Computed values

- single Pd adatom on α-cristobalite SiO2(101) with 2.4 OSiMe3 and 2.4 OH per nm², unreacted with the surface: rev-vdW-DF2 (remark: the same calculation in r2SCAN+rVV10 missed its lab check; may include a change of the surface itself; an atom lies within the surface; rests on an intact structure that is metastable against reacting with the surface) Eb = E_slab + E_atom − E_slab+atom 1.55 eV
- monoclinic ZrO2 [P21/c], F on O's site next to Mg on Zr's site, charge 0, spin 1/2, on the O site with 3 Zr at a mean 2.09 Å, about C1 symmetry, nucleus: Mg with 1 F at 2.06 Å and 6 O at 2.14 to 2.45 Å, part of the defect, 2.18 Å from the atom with the most spin: PBEsol on HSE06 geometries (remark: this charge is never the stable one; the isotropic part lacks core polarization) isotropic HFCC of magnesium-25 2.07 MHz, anisotropic ²⁵Mg hyperfine coupling constant b (A∥ = a + 2b) -0.19 MHz
- pre-reaction complex of the gas-phase protolysis WO(NH2)2Cl2 + NH3 → WO(NH2)3Cl + HCl, singlet: PW6B95-D3(BJ)//ωB97X-D3(BJ) (remark: not checked against measurements) enthalpy relative to the separated reactants at 298 K -68.5 kJ mol⁻¹
- GaN(10-10), with one F on each top Ga and one H on each top N, N atom (in C8H25HfN4; bonded to 2 C and Hf; one of 3 alike) of reacted Hf(NMe2)4 (turned into C8H25HfN4 (with H from the slab, on F)), coverage 1.01 per nm²: r2SCAN ΔSCF on r2SCAN+rVV10 geometries (remark: not checked against measurements; other products may be lower) N 1s binding energy shift relative to N bonded to 2 C and one Hf in gas-phase TDMAH 0.65 eV, ΔBE_initial(N 1s) relative to N bound to 2 C and Hf in gas-phase TDMAHf 1.52 eV, N 1s binding-energy shift due to final-state effects, relative to nitrogen bonded to 2 C and Hf in gaseous tetrakis(dimethylamido)hafnium -0.87 eV
- AlN(0001) with 75% OH and 25% H2O on the top-layer Al sites, reacted HBr (split into Br (with no bond to the surface) and H (on O)), coverage 1.00 per nm²: r2SCAN on r2SCAN+rVV10 geometries (remark: the slab has an unscreened polarization field; the surface is metastable, as it has a lower form; other products may be lower) vacuum level (VL) shift due to the adsorbate, referenced to the adsorbate-free surface 1.07 eV
- IrAl(110) / SiO2(0001) α-quartz (O-terminated) coincidence interface containing interstitial H, one solute atom per 1.27 nm², matched at 10:6 surface cells, rotated by 0°, SiO2 strained by 1.4% and -0.6%: RPBE (remark: not checked against measurements; an idealized interface, with no sites tried inside the SiO2; the partner has distorted) energy of the solute at its most stable segregation site minus that at an interstitial site in bulk IrAl -2.38 eV
- the reaction Rh(hfac)(CO)2(g) + 3/8 Al(CH3)3(g) → Rh(s) + 3/8 Al(hfac)(CH3)2(g) + 1/2 Hhfac(g) + 3/8 CH2CF2(g) + 9/4 CO(g), Hhfac: hexafluoroacetylacetone (enol), hfac: hexafluoroacetylacetonate: optB88-vdW//rev-vdW-DF2 (remark: this method missed its lab check, putting depositions too far uphill) electronic reaction energy ΔEr 1.06 eV, Gibbs free energy change at 200 °C for gaseous reactants and products each at 1 bar -0.56 eV, Gibbs free energy change at 300 °C for gaseous reactants and products each at 1 bar -0.87 eV, Gibbs free energy change at 400 °C for gaseous reactants and products each at 1 bar -1.17 eV
- NbC [#225], in tension along [110], other stresses relaxed: r2SCAN (remark: past the first instability in r2SCAN) relative change in volume ΔV/V0 under 40% tensile strain 20.7 %, relative change in volume ΔV/V0 under 42.5% tensile strain 22.4 %, relative change in volume ΔV/V0 under 45% tensile strain 23.8 %
- TaN [#189], Na on the Ta site, the lowest of the inequivalent sites: RPBE on r2SCAN geometries (remark: not checked against measurements; may not be converged with the cell's size) solution energy of Na relative to bulk Na and bulk Ta 1.89 eV
- germanium (100) surface in the 2×1 reconstruction with one bromine atom at each end of every dimer, etch step (*Ge)GeBr3 + HBr(g) → *GeH + GeBr4(g) (HBr breaking the last Ge-Ge back bond; once the site has reacted with 2 HBr), 1.28 nm² cell: r2SCAN+rVV10 (remark: includes the strain of a crowded layer; the saddle covers only a later part of the step) zero-point vibrational energy (ZPVE) correction to the barrier height from the adsorbed state -0.07 eV, ΔZPE (separated reactants → TS) -0.04 eV
- In-Zn-O in the amorphous phase (In:Zn at. ratio 1:1), O atom (bonded to 4 Zn; 2.72 Å from the defect) at interstitial H (charge -1; as H on metal; nearest metals Zn at 1.6 Å, In at 1.9 Å, Zn at 2.2 Å, In at 3.2 Å and In at 3.2 Å): HSE06 on r2SCAN geometries (remark: such values missed their lab check; a learned potential made the glass; usually not the lowest form at this charge) NQCC C_Q for ¹⁷O 2.86 MHz
- gaseous GeCl3OOH: ωB97X-D3(BJ) μ 1.45 D
- diamond cubic Si [Fd-3m], Au on Si's site next to interstitial Cr, charge +1, spin 1, about C3v symmetry, nucleus: Si with 3 Si at 2.35 to 2.40 Å, 1 Au at 2.49 Å and 1 Cr at 2.72 Å, 2.72 Å from the atom with the most spin, mean of 3 alike: HSE06 (remark: may be spin-contaminated) N↑ − N↓ in the atom's Voronoi cell -0.199 electrons, Ns↑ − Ns↓ in the atom's PAW sphere -0.015 electrons, p contribution to the site's PAW-sphere spin magnetisation -0.082 electrons, Nd↑ − Nd↓ in the atom's PAW sphere -0.002 electrons
- hydroxylated m-HfO2(-111) with terminal and bridging OH coverages of 2.3 and 2.3 nm⁻², O atom (in C5CrO5; bonded to C; O-C 1.15 Å) of the adsorbed product of the step Cr(CO)6 → Cr(CO)5* + CO, coverage 0.76 per nm²: PBEsol ΔSCF on r2SCAN+rVV10 geometries (remark: its lab check passed, but had no case like this; the product may have lower forms; less sure, as electrons probably drifted into a level that the hole pulls down) binding energy Eb of the oxygen 1s level with respect to the vacuum level of the surface without adsorbates (calibrated to one measured line) 538.06 eV, oxygen 1s core-electron binding energy shift (ΔCEBE) from the same level in the substrate 2.72 eV
- Ruddlesden-Popper Sr4Ti3O10 with 1 Ca for Sr in 2 formula units, stress-free, space group P1, the ideal Ruddlesden-Popper cell's axes a ≤ b: PBEsol (remark: the same calculation in r2SCAN+rVV10 missed its lab check; the cell is polar, so this may be a frozen ferroelectric's response) ω_soft (E ∥ a) 59 cm^-1, wavenumber of the soft transverse optical phonon polarised along b 59 cm^-1, soft-mode wavenumber along c 181 cm^-1, fraction of the a-axis ionic permittivity due to the soft mode 0.52, soft-mode share of the b-axis lattice permittivity 0.11, soft-mode fraction of the ionic dielectric constant along c 0.18
- β-Si3N4(0001) covered with NH2 (6.0 nm⁻²) and NH (6.0 nm⁻²), band of the N-H stretch of weakly hydrogen-bonded NH bonded to two Si (3 modes per cell) at the reacting site before the step N-H* + HfI4 → N-HfI3* + HI, 1.5 nm² cell: PBEsol (remark: not checked against measurements; rough, from few k-points) in-plane infrared intensity Ix + Iy per cell 1300 km/mol
- gas-phase ligand-exchange reaction AlHF2 + BH3 → AlH2F + BH2F: ωB97M-V//ωB97X-D3(BJ) (remark: not checked against measurements) enthalpy of reaction at 298 K 34.6 kJ mol⁻¹, ΔrG(100 °C, 1 bar) 30.6 kJ mol⁻¹, ΔrG(200 °C, 1 bar) 29.7 kJ mol⁻¹, ΔrG(300 °C, 1 bar) 28.9 kJ mol⁻¹, ΔrG(400 °C, 1 bar) 28.0 kJ mol⁻¹
- adsorbed platinum cluster of 6 atoms on clean TiC(100), lowest form found, unreacted with the surface: r2SCAN+rVV10 (remark: this method missed its lab check; a larger cell may hold a lower, longer shape) binding energy per atom relative to isolated adatoms (positive = bound) 0.68 eV, dissociation energy for loss of one atom as an isolated adatom 0.79 eV, energy per atom above the bulk-metal reference 0.58 eV, E_bind per atom, free-atom reference (positive = stable) 5.53 eV, fragmentation energy, N → 4 + 2 atoms, both fragments adsorbed 1.42 eV, fragmentation energy, N → 3 + 3 atoms, both fragments adsorbed 1.26 eV
- gas-phase oxidative addition of CH4 to MoI4 to form MoH(CH3)I4: transition-state theory with Eckart tunneling on PBE0-D3(BJ)//ωB97X-D3(BJ) (remark: the same calculation in ωB97M-V missed its lab check on rates; needs a change of spin, so may be far slower; may be far slower at low pressure; a path in another spin may be far faster) base-10 logarithm of the bimolecular rate constant in cm³ molecule⁻¹ s⁻¹ for the singlet path at 100 °C in the high-pressure limit -41.1, base-10 logarithm of the bimolecular rate constant in cm³ molecule⁻¹ s⁻¹ for the singlet path at 200 °C in the high-pressure limit -35.1, base-10 logarithm of the bimolecular rate constant in cm³ molecule⁻¹ s⁻¹ for the singlet path at 300 °C in the high-pressure limit -31.1, base-10 logarithm of the bimolecular rate constant in cm³ molecule⁻¹ s⁻¹ for the singlet path at 400 °C in the high-pressure limit -28.3
- ferroelectric LiTaO3, Rh on the Li site: r2SCAN with HSE06 band edges (remark: less sure for a partly filled d or f shell; the host's gap is unsure) (0/-2) charge transition level above the VBM 4.42 eV, (0/-2) charge transition level below the CBM 1.02 eV
- substitutional Ta on the Sc sublattice at the Σ3 (112)/[1-10] STGB in L1_2 Al3Sc, one solute atom per 1.64 nm²: PBEsol (remark: not checked against measurements) E_seg at the most stable segregation site, relative to a substitutional site in bulk Al3Sc (negative if bound) -0.66 eV
- Zn on Si's site near the interface of amorphous SiO2 on amorphous InGaZnO4 (model 2), 1.6 Å into the amorphous SiO2 from interface 2, at a site bonded to 4 O: TASK (remark: one site in one model; one charge is only metastable; includes a wider rearrangement of the stack; not converged with the cell's size; the same calculation in HSE06 missed its lab check) (-1/-2) charge transition level above the a-InGaZnO4 VBM -0.12 eV
- non-crystalline In–Ga–Zn oxide with [In]:[Ga]:[Zn] = 4:1:1, In atom (with a share of the trapped electrons; neighbours O at 2.08, 2.09, 2.15 and 2.22 Å; nearest metal In at 3.08 Å; 2.03 Å from the defect) at an O vacancy (charge 0; the missing O was bonded to 4 In; nearest metals In at 1.8 Å, In at 2.0 Å, In at 2.4 Å, In at 2.7 Å and In at 3.6 Å): HSE06 ΔSCF on r2SCAN geometries (remark: not checked against measurements; a learned potential made the glass; it may ionize in a larger cell) In 3d core-level shift (CLS) from the mean In binding energy in the pristine film -0.32 eV
- bare NiSi(010), in the setting Pnma, whose b is the shortest axis, surface Ni atom (bonded to H and 5 Si, and to Si of the adsorbate; 0.1 Å above the adsorbate-free surface's top heavy atom) beside intact adsorbed SiH2(NHtBu)2, coverage 0.44 per nm²: RPBE ΔSCF on r2SCAN+rVV10 geometries (remark: its lab check passed, but had no case like this; the thin slab distorts; the surface is metastable, as it has a lower form) nickel 2p3/2 core-electron binding energy shift (ΔCEBE) from the same level in the substrate -0.25 eV
- reaction Ir(MeCp)(chd)* → Ir(MeCp)* + chd* on Ir(211) precovered with 1.6 (MeCp) per nm², 1.82 nm² cell, chd: 1,3-cyclohexadiene: harmonic transition-state theory on rev-vdW-DF2 (remark: this method missed its lab check on clean surfaces' barriers; may be too fast, as any rise to the separated fragments isn't counted) log10 of the unblocked reaction probability per gas-surface encounter at 300 °C (no blocking by the layer) 0.0
- aqueous conversion of [Ge(C4H4O5)(OH)3]⁻ (trigonal bipyramidal, singlet, ligand bound by 1 alcohol O and 1 carboxyl O, protonated at carboxyl O) to [Ge(C4H3O5)(OH)2]⁻ (square pyramidal, singlet, ligand bound by 1 alcohol O and 2 carboxyl O), balanced by liquid water; ligand, in any protonation state: L-malate: ωB97M-V/SMD//B3LYP-D4 with no outer waters (remark: not checked against measurements) ΔG⦵ at 25 °C 15.0 kJ mol⁻¹
- gas-phase dissociative ionization e⁻ + Te(NH2)(NHtBu) → Te(NH2)⁺ + NHtBu + 2 e⁻: r2SCAN-D4//ωB97X-D3(BJ) (remark: not checked against measurements; a ground state's spin is unsure) thermochemical onset at 0 K 10.01 eV
- amorphous hydrogenated silicon carbide (a-SiC:H) containing 42 at.% hydrogen (Si40C44H60 model), reaction Si-H + HBr → Si-Br + H2 of one molecule with one Si-H bond, at one 1.48 Å bond picked as typical, with the attacked Si bonded to 1 H, 1 C and 2 Si, and the leaving H to 1 Si: PBE0-D3(BJ) on r2SCAN+rVV10 geometries (remark: not checked against measurements; the glass is a bond-switching model; other bonds change too; the molecule is no longer intact at the start; includes a lasting rearrangement of the glass) reactant complex energy with respect to the isolated molecule and the empty glass -0.30 eV
- amorphous Ga-Zn oxide (Ga:Zn = 1:1), O atom (neighbours Ga at 1.88 Å (which has 4 O), Ga at 1.88 Å (4 O), Ga at 1.89 Å (4 O); 2.84 Å from the defect) at an O vacancy holding one H (charge +1; as H on metal; the missing O was bonded to 1 Ga and 3 Zn; nearest metals Zn at 2.0 Å, Zn at 2.0 Å, Ga at 2.1 Å, Zn at 2.1 Å and Ga at 3.2 Å): r2SCAN (remark: such values missed their lab check; a learned potential made the glass) NQCC C_Q for ¹⁷O 5.66 MHz, asymmetry parameter of the nuclear quadrupole interaction 0.37
- CH2CH2I on PF3-precovered Ru(0001) (2.9 PF3/nm²), 1.02 nm² cell: rev-vdW-DF2 (remark: this method missed its lab check on clean surfaces; an adsorbed state may be short-lived) formation energy taking CH4(g), HI(g) and H2(g) as reference states 0.17 eV
- IrAl [#221], Ge diffusing by the vacancy mechanism, on Ir's site, paired with a vacancy of Ir: optB86b-vdW on r2SCAN geometries (remark: not checked against measurements; an upper bound; activation energies built on it missed their lab check) 3D migration barrier 4.19 eV, energy of the highest solute–vacancy exchange transition state above the lowest-energy solute–vacancy pair 1.10 eV
- zinc-blende GaP [#216], complex of Cd on the Ga site and Cd on the Ga site, charge -1, spin 1/2, about C2v symmetry, nucleus: Ga with 4 P at 2.30 to 2.37 Å, 2.3 Å from the atom with the most spin, mean of 2 alike: PBEsol on HSE06 geometries N↑ − N↓ in the atom's Voronoi cell 0.003 electrons